Calculated properties

| Crystal | Space group | System | Method | Remark | Result |
|---|---|---|---|---|---|
| TiNbMnRu | P4mm | (110) surface, 19.3 Å film | MVS | - | density of states within about 0.2 eV of the Fermi level 0.494 states/eV per atom |
| Al2Mn2NiRuTi2 | P-4m2, #115 | - | BEEF-vdW | - | net moment 0.33 μB per atom |
| CdNa2Se4Si | I-42m, #121 | - | PET-MAD-S 1.6 (machine-learned potential) | - | bulk modulus 30 GPa |
| Br4Cs2F2Ta | C2/m, #12 | - | r²SCAN | - | volume 33.5 Å³ per atom |
| stishovite (O2Si) | - | (100) surface, film 8.4 angstroms in thickness | r²SCAN | - | mean distance to the nearest neighbour 1.728 Å; distance between the film's outermost nuclei 8.058 Å; shortest distance between two atoms 1.683 Å |
| GeSiTa4 | - | (101) surface slab, ca. 8 Å thick, outermost germanium exchanged for lead | BEEF-vdW | - | work function 4.27 eV |
| InGa2AlAs4 | Pmm2 | neutral Ga vacancy (site 3 of 3), 32-atom cell | r²SCAN | - | mean outward shift of the defect site's first shell of neighbours -0.140 Å; largest shift of a host atom 0.246 Å |
| BiInZr6 | Pm-3, #200 | - | PBEsol | - | volume 22.0 Å³ per atom |
| Hf4CoAg | P4/mmm | - | mBEEF | - | calculated band gap 0.00 eV |
| LiNaO2 | P6_3/mmc, #194 | - | SevenNet-0 (machine-learned potential) | - | elastic constant C44 19.65 GPa; Poisson's ratio (Hill average) 0.276; longitudinal speed of sound in a polycrystal 5.696 km/s; transverse speed of sound in a polycrystal 3.168 km/s; elastic Debye temperature 476.1 K |
| Rb4Li4SeSTe2 | I4mm | - | PBEsol | doubtful | hole mass (harmonic mean over directions) 0.827 m_e |
| AuLaSi | P-6m2, #187 | K on the La site, 1 in every 8 substituted | PET-OMAD-S (machine-learned potential) | - | substitution energy 2.42 eV |
| Al3Ga8 | C2/m, #12 | - | TASK | - | density of states within about 0.4 eV of the Fermi level 0.346 states/eV per atom |
| PdAl4Si | I41/amd | - | BEEF-vdW | - | density of states within about 0.4 eV of the Fermi level 0.278 states/eV per atom |
| (110)-oriented Co2CrIr surface | Cmcm, #63 | film 8.8 angstroms in thickness | r²SCAN | doubtful | net moment 0.98 μB per atom |
| (110)-oriented zircon-type CrO4Y surface | - | film 5.0 angstroms in thickness | PBEsol | - | density of states within about 0.2 eV of the Fermi level 0.559 states/eV per atom; spin polarisation near the Fermi level 99.97 %; largest spin moment on one atom 0.886 μB |
| Li2S3Sn | C2/c, #15 | neutral S self-interstitial, 24-site supercell, all Δμ = 0 relative to the elemental phases | r²SCAN+rVV10 | doubtful: it includes the strain energy of another functional's geometry | defect formation energy 1.03 eV |
| Pb2Se2SrTe | Imm2, #44 | - | PBEsol | - | mean distance from Se to its 6 nearest neighbours 3.102 Å |
| (110)-oriented Co2Ge3O8 surface | C2/m, #12 | film 14.7 angstroms in thickness | r²SCAN+rVV10 | - | electron affinity 4.62 eV |
| Pd2SbSn4 | R-3m, #166 | - | PBEsol | - | energy of formation -0.31 eV per atom |
| Nb2Ta | - | (001) surface slab, thickness: approx. 10 Å | PBEsol | - | density of states within about 0.2 eV of the Fermi level 1.048 states/eV per atom |
| MgSr2Zn | - | (110) surface slab, ca. 8 Å thick, outermost magnesium exchanged for indium | PBEsol | - | calculated band gap 0.00 eV |
| Ag2CaIn | - | (10-10) surface slab, ca. 8 Å thick, in the ordered crystal's own setting, outermost Ag sites occupied by Zn | HSE06 | doubtful | density of states within about 0.2 eV of the Fermi level 0.346 states/eV per atom |
| (110)-oriented CrV3W surface | C2/m, #12 | film 8.7 angstroms in thickness | r²SCAN | - | mean distance to the nearest neighbour 2.439 Å; distance between the film's outermost nuclei 7.840 Å; shortest distance between two atoms 2.355 Å |
| (101)-oriented Ca3Y surface | P4/nmm, #129 | film 11.1 angstroms in thickness | r²SCAN | - | mean distance to the nearest neighbour 3.663 Å; distance between the film's outermost nuclei 10.25 Å; shortest distance between two atoms 3.371 Å |
| Ba2F4O3W | Cc, #9 | H on the O site (site 2 of 3), 1 in every 12 substituted | PBEsol | - | calculated widest gap near the Fermi level 3.086 eV; calculated gap between filled and empty levels 0.632 eV |
| PdRh2 | I4/mmm, #139 | - | PBEsol | - | density of states within about 0.4 eV of the Fermi level 1.596 states/eV per atom |
| Bi2O2Te | I4/mmm | Si substituting for Te, 1 in 5 | HSE06 | - | substitution energy 2.57 eV |
| (10-10)-oriented wurtzite CdO surface | - | film 12.6 angstroms in thickness | r²SCAN | - | ionization potential 5.67 eV |
| (100)-oriented MoPd7 surface | I4/mmm, #139 | film 7.8 angstroms in thickness | r²SCAN+SOC | doubtful: it includes the strain energy of another functional's geometry | surface energy 1.88 J/m² |
| 1T-S2Ta | P-3m1, #164 | free-standing 2D crystal, 1 layer thick | r²SCAN+D3(BJ) | - | calculated band gap 0.00 eV |
| HfNb2TiO8 | C2 | neutral O vacancy (next to 1 Hf and 2 Nb), 36-atom cell | HSE03 | - | net spin moment of the cell 2.005 μB; largest spin moment on one atom 0.748 μB |